Calculated properties

| Compound | System | Theory | Theoretical smallest valence-to-conduction band gap at the same k-point [eV] | measured |
|---|---|---|---|---|
| diamond-cubic Si | external pressure of 1.5 GPa | LDA | 2.542 | Si (Fd-3m) at ambient pressure: smallest direct gap = 3.3 eV (298 K) |